DFT results

Task: estimate the r²SCAN+rVV10 result for the reaction Si-O + H2 → Si-H + H-O of one molecule with one Si-O bond in low-density amorphous form of SiO2 (at one 1.64 Å bond picked for a low product, with the attacked Si bonded to 4 O, and the leaving O to 2 Si at an angle of 134° to the bond, before the molecule comes) (remark: the glass is a bond-switching model).
Answer: net Bader charge of the silicon atom under attack 3.27 e and Bader charge on the leaving O atom -1.63 e

Task: estimate the r²SCAN+rVV10 result for the reaction Si-C + CH3OH → Si-OCH3 + H-C of one molecule with one Si-C bond in amorphous Si42C10O64 cell representing H-free SiOC with 9 at.% C (at one 1.97 Å bond picked for a low product, with the attacked Si bonded to 3 O and 1 C, and the leaving C to 4 Si at angles of 100°, 110° and 111° to the bond, with the molecule beside it, before it reacts) (remark: the glass is a bond-switching model; other bonds change too).
Answer: net Bader charge of the silicon atom under attack 3.12 e, Bader charge on the leaving C atom -2.71 e, Bader charge on the O atom of the molecule -1.20 e and net Bader charge on the transferring H 0.63 e

Task: estimate the r²SCAN+rVV10 result for the reaction Si-O + HCl → Si-Cl + H-O of one molecule with one Si-O bond in Si44O66 model of amorphous SiOₓ with x = 1.5 (at one 1.66 Å bond picked for a low transition state, with the attacked Si bonded to 3 O and 1 Si, and the leaving O to 2 Si at an angle of 121° to the bond, with the molecule beside it, before it reacts) (remark: the glass is a bond-switching model).
Answer: net Bader charge of the silicon atom under attack 2.26 e, Bader charge on the leaving O atom -1.62 e, Bader charge on the Cl atom of the molecule -0.40 e and net Bader charge on the transferring H 0.40 e

Task: estimate the r²SCAN+rVV10 result for the reaction Si-H + CH3OH → Si-OCH3 + H2 of one molecule with one Si-H bond in Si40C44H60 model of a-SiC:H at 42 at% H (at one 1.49 Å bond picked for a low transition state, with the attacked Si bonded to 1 H and 3 C, and the leaving H to 1 Si, in the product) (remark: the glass is a bond-switching model).
Answer: net Bader charge of the silicon atom under attack 2.90 e and Bader charge on the O atom of the molecule -1.38 e

Task: estimate the r²SCAN+rVV10 result for the reaction Si-O + HBr → Si-Br + H-O of one molecule with one Si-O bond in amorphous MgSiO3 (at one 1.64 Å bond picked for a low transition state, with the attacked Si bonded to 4 O, and the leaving O to 2 Si and 1 Mg at angles of 124° and 130° to the bond, with the molecule beside it, before it reacts) (remark: a learned potential made the glass; other bonds change too).
Answer: net Bader charge of the silicon atom under attack 3.24 e, Bader charge on the leaving O atom -1.67 e, Bader charge on the Br atom of the molecule -0.63 e and net Bader charge on the transferring H 0.55 e

Q: What does r²SCAN+rVV10 give for the reaction Si-O + HCl → Si-Cl + H-O of one molecule with one Si-O bond in borophosphosilicate glass with three B and two P to 14 Si (modelled as Si28B6P4O75) (at one 1.6 Å bond picked as typical, with the attacked Si bonded to 4 O, and the leaving O to 2 Si at an angle of 138° to the bond, in the product) (remark: the glass is a bond-switching model; the attacked bond doesn't fully break)?
A: The net Bader charge of the silicon atom under attack is 3.21 e, the Bader charge on the leaving O atom is -1.56 e, the Bader charge on the Cl atom of the molecule is -0.75 e and the net Bader charge on the transferring H is 0.69 e.

Q: What does r²SCAN+rVV10 give for the reaction Si-H + HBr → Si-Br + H2 of one molecule with one Si-H bond in amorphous hydrogenated silicon-rich nitride (SiN:H) with 13 atomic percent hydrogen (simulation cell Si52N56H16) (at one 1.5 Å bond picked for a low transition state and for a low product, with the attacked Si bonded to 1 H, 2 N and 1 Si, and the leaving H to 1 Si, at the transition state) (remark: the glass is a bond-switching model)?
A: The net Bader charge of the silicon atom under attack is 1.89 e, the Bader charge on the leaving H atom is -0.20 e, the Bader charge on the Br atom of the molecule is -0.67 e and the net Bader charge on the transferring H is 0.14 e.

Task: estimate the r²SCAN+rVV10 result for the reaction Si-CH3 + HBr → Si-Br + CH4 of one molecule with one Si-CH3 bond in OSG (SiCOH) with one methyl group per three Si atoms (modeled as Si30C10O55H30) (at one 1.83 Å bond picked for a low transition state, with the attacked Si bonded to 3 O and 1 C, and the leaving C to 3 H and 1 Si at angles of 110°, 110° and 112° to the bond, at the transition state) (remark: the glass is a bond-switching model).
Answer: net Bader charge of the silicon atom under attack 3.18 e, Bader charge on the leaving C atom -0.44 e, Bader charge on the Br atom of the molecule -0.66 e and net Bader charge on the transferring H 0.03 e

Task: estimate the r²SCAN+rVV10 result for the reaction Si-O + CH3OH → Si-OCH3 + H-O of one molecule with one Si-O bond in porous organosilicate glass (SiCOH) with two methyl groups to three Si (modelled as Si27C18O45H54) (at one 1.61 Å bond picked as typical, with the attacked Si bonded to 4 O, and the leaving O to 2 Si at an angle of 143° to the bond, in the product) (remark: the glass is a bond-switching model).
Answer: net Bader charge of the silicon atom under attack 3.26 e, Bader charge on the leaving O atom -1.48 e, Bader charge on the O atom of the molecule -1.40 e and net Bader charge on the transferring H 0.66 e

Q: What does r²SCAN+rVV10 give for the reaction Si-N + H2S → Si-SH + H-N of one molecule with one Si-N bond in non-crystalline SiOCN with 11 atom % H (represented by Si40O40N18C10H14) (at one 1.81 Å bond picked as typical, with the attacked Si bonded to 2 O and 2 N, and the leaving N to 3 Si at angles of 106° and 127° to the bond, at the transition state) (remark: the glass is a bond-switching model)?
A: The net Bader charge of the silicon atom under attack is 2.96 e, the Bader charge on the leaving N atom is -2.11 e, the Bader charge on the S atom of the molecule is -0.40 e and the net Bader charge on the transferring H is 0.41 e.

Task: estimate the r²SCAN+rVV10 result for the reaction Si-H + HCl → Si-Cl + H2 of one molecule with one Si-H bond in a-Si:H (10% H, H12Si108 cell) (at one 1.5 Å bond picked as typical, with the attacked Si bonded to H at 1.50, Si at 2.38, Si at 2.39 and Si at 2.41 Å, and the leaving H to 1 Si, at the transition state) (remark: a learned potential made the glass).
Answer: net Bader charge of the silicon atom under attack 0.20 e, Bader charge on the leaving H atom -0.12 e, Bader charge on the Cl atom of the molecule -0.67 e and net Bader charge on the transferring H 0.01 e

Task: estimate the r²SCAN+rVV10 result for the reaction Si-CH3 + CH3OH → Si-OCH3 + CH4 of one molecule with one Si-CH3 bond in OSG network (SiCOH) of composition Si22C22O33H66 with as many CH3 groups as silicon atoms (at one 1.84 Å bond picked as typical, with the attacked Si bonded to 3 O and 1 C, and the leaving C to 3 H and 1 Si at angles of 110°, 111° and 112° to the bond, at the transition state) (remark: the glass is a bond-switching model).
Answer: net Bader charge of the silicon atom under attack 3.20 e, Bader charge on the leaving C atom -0.58 e, Bader charge on the O atom of the molecule -1.33 e and net Bader charge on the transferring H 0.58 e

Task: estimate the r²SCAN+rVV10 result for the reaction Si-N + HBr → Si-Br + H-N of one molecule with one Si-N bond in a-Hf2Si2O5N2 (at one 1.72 Å bond picked as typical, with the attacked Si bonded to 2 O and 2 N, and the leaving N to 3 Si at angles of 109° and 128° to the bond, in the product) (remark: a learned potential made the glass; other bonds change too; the molecule splits at another bond first; the attacked bond doesn't fully break).
Answer: net Bader charge of the silicon atom under attack 3.09 e, Bader charge on the leaving N atom -2.09 e, Bader charge on the Br atom of the molecule -0.66 e and net Bader charge on the transferring H 0.51 e

Task: estimate the r²SCAN+rVV10 result for the reaction Si-O + HBr → Si-Br + H-O of one molecule with one Si-O bond in amorphous SiO2 network averaging 1/6 OH group per Si atom (model stoichiometry Si36O75H6) (at one 1.63 Å bond picked for a low transition state, with the attacked Si bonded to 4 O, and the leaving O to 2 Si at an angle of 136° to the bond, at the transition state) (remark: the glass is a bond-switching model).
Answer: net Bader charge of the silicon atom under attack 3.20 e, Bader charge on the leaving O atom -1.55 e, Bader charge on the Br atom of the molecule -0.60 e and net Bader charge on the transferring H 0.59 e

Task: estimate the r²SCAN+rVV10 result for the reaction Si-O + HF → Si-F + H-O of one molecule with one Si-O bond in amorphous La2Si2O7 (at one 1.61 Å bond picked as typical, with the attacked Si bonded to 4 O, and the leaving O to 1 Si and 3 La at angles of 94°, 96° and 145° to the bond, with the molecule beside it, before it reacts) (remark: a learned potential made the glass; other bonds change too).
Answer: net Bader charge of the silicon atom under attack 3.21 e, Bader charge on the leaving O atom -1.55 e, Bader charge on the F atom of the molecule -0.81 e and net Bader charge on the transferring H 0.70 e

Q: What does r²SCAN+rVV10 give for the reaction Si-O + H2S → Si-SH + H-O of one molecule with one Si-O bond in a-Si2N2O (at one 1.61 Å bond picked as typical, with the attacked Si bonded to 1 O and 3 N, and the leaving O to 2 Si at an angle of 163° to the bond, in the product) (remark: a learned potential made the glass; other bonds change too)?
A: The net Bader charge of the silicon atom under attack is 2.97 e, the Bader charge on the leaving O atom is -1.45 e, the Bader charge on the S atom of the molecule is -0.88 e and the net Bader charge on the transferring H is 0.63 e.